Simulation summary

Mg2Hg3Te5 in I-4m2, -0.8% biaxial strain in the (001) plane by SevenNet-0 (machine-learned potential) -> strain-induced change in total energy 0.468 meV atom⁻¹, average in-plane stress (tensile positive) -0.263 GPa
Mg4MnCd3S4Te4 in Cm, +4.5% uniaxial strain along [010] by MACE-MPA-0+D3(BJ) (machine-learned potential) -> strain-induced change in total energy 7.023 meV atom⁻¹, axial stress under uniaxial loading (tensile positive) 1.736 GPa
TaNbCo<sub>3</sub>Al<sub>3</sub> in P4mm, +1% biaxial strain in the (001) plane by MACE-MPA-0 (machine-learned potential) -> strain-induced change in total energy 1.350 meV atom⁻¹, average in-plane stress (tensile positive) 1.532 GPa
low-temperature monoclinic barium bismuthate in P2<sub>1</sub>/c, +3% biaxial strain in the (001) plane, other dimensions held by PBEsol -> strain-induced change in total energy 22.62 meV atom⁻¹, average in-plane stress (tensile positive) 7.189 GPa
pyrite-type platinum pernitride, -1.5% biaxial strain in the (111) plane, other dimensions held by PET-MAD-S 1.6 (machine-learned potential) -> strain-induced change in total energy 8.944 meV atom⁻¹, average in-plane stress (tensile positive) -10.57 GPa
Hf<sub>3</sub>Zr<sub>3</sub>GeSi<sub>2</sub> in P-62m, +0.5% biaxial strain in the (11-20) plane by r2SCAN -> strain-induced change in total energy 0.817 meV atom⁻¹, average in-plane stress (tensile positive) 1.207 GPa
Sn<sub>2</sub>Sb<sub>2</sub>Te<sub>3</sub>S<sub>2</sub> in Cm, -3% biaxial strain in the (100) plane by r2SCAN (remark: doubtful) -> strain-induced change in total energy 13.79 meV atom⁻¹
Ge<sub>5</sub>Si<sub>4</sub>C in Imm2, +3% biaxial strain in the (001) plane by MACE-MPA-0 (machine-learned potential) -> strain-induced change in total energy 10.67 meV atom⁻¹, average in-plane stress (tensile positive) 2.877 GPa
PdTeI<sub>2</sub> in P2<sub>1</sub>/m, +0.75% shear strain between [100] and [010] by r²SCAN+D3(BJ) -> strain-induced change in total energy 0.084 meV atom⁻¹, shear stress 0.121 GPa
Au<sub>2</sub>Ag<sub>6</sub>Bi in Immm, +2.25% shear strain between [100] and [001] by PET-MAD-S 1.6 (machine-learned potential) -> strain-induced change in total energy 0.796 meV atom⁻¹, shear stress 0.600 GPa
Sn<sub>8</sub>GePb<sub>7</sub> in P-4, -0.8% biaxial strain in the (110) plane by PBEsol (remark: doubtful) -> strain-induced change in total energy 1.109 meV atom⁻¹
aluminium telluride in I4<sub>1</sub>md, +1.2% uniaxial strain along [110] by SG4 -> strain-induced change in total energy 0.172 meV atom⁻¹, axial stress under uniaxial loading (tensile positive) 0.149 GPa
double perovskite Ba2YSbO6 in Fm-3m, +6.75% shear strain between [110] and [001] by PET-OMAD-S (machine-learned potential) -> strain-induced change in total energy 13.97 meV atom⁻¹, shear stress 4.545 GPa
Si4CSn3 in Pmm2, +2% biaxial strain in the (001) plane, other dimensions held by PET-MAD-S 1.6 (machine-learned potential) -> strain-induced change in total energy 8.536 meV atom⁻¹, average in-plane stress (tensile positive) 2.976 GPa
NiPt<sub>3</sub>Si<sub>8</sub> in Pm-3m, +2.4% biaxial strain in the (110) plane by PET-OMAD-S (machine-learned potential) -> strain-induced change in total energy 7.181 meV atom⁻¹, average in-plane stress (tensile positive) 3.439 GPa
Ni<sub>3</sub>Pd<sub>3</sub>InSn in Pm, +2% biaxial strain in the (010) plane by MACE-MPA-0 (machine-learned potential) -> strain-induced change in total energy 7.067 meV atom⁻¹, average in-plane stress (tensile positive) 3.597 GPa
Sn<sub>2</sub>Ge<sub>2</sub>Si<sub>3</sub> in R3m, +1.6% biaxial strain in the (0001) plane by BEEF-vdW -> strain-induced change in total energy 5.186 meV atom⁻¹, average in-plane stress (tensile positive) 2.014 GPa
gallium in R-3m, -2.25% biaxial strain in the (0001) plane by PBEsol (remark: doubtful) -> strain-induced change in total energy 8.373 meV atom⁻¹
high quartz (silicon dioxide), -1.2% uniaxial strain along [0001] by Vashishta (force field) -> strain-induced change in total energy 0.358 meV atom⁻¹, axial stress under uniaxial loading (tensile positive) -0.715 GPa
Zr<sub>5</sub>CdPb<sub>3</sub> in P6<sub>3</sub>/mcm, -0.5% biaxial strain in the (0001) plane by MACE-MPA-0 (machine-learned potential) -> strain-induced change in total energy 0.898 meV atom⁻¹, average in-plane stress (tensile positive) -1.255 GPa
Sn<sub>4</sub>GeTe<sub>5</sub> in I4/mmm, +3% uniaxial strain along [001] by PET-OMAD-S (machine-learned potential) -> strain-induced change in total energy 9.058 meV atom⁻¹, axial stress under uniaxial loading (tensile positive) 3.070 GPa
Pd<sub>2</sub>In<sub>3</sub> in P-3m1, +2.4% biaxial strain in the (0001) plane by r2SCAN (remark: doubtful) -> strain-induced change in total energy 12.56 meV atom⁻¹
AuBe5-type UNi<sub>5</sub>, +2% biaxial strain in the (001) plane by MACE-MPA-0 (machine-learned potential) -> strain-induced change in total energy 7.023 meV atom⁻¹, average in-plane stress (tensile positive) 4.256 GPa
alpha-As2Te3 in C2/m, +2% uniaxial strain along [001] by PET-MAD-S 1.6+D3(BJ) (machine-learned potential) -> strain-induced change in total energy 0.876 meV atom⁻¹, axial stress under uniaxial loading (tensile positive) 0.472 GPa